First-principles data

We ran r²SCAN on Y4BiSe2 [Cmcm] and found that its bulk modulus K is 71 GPa.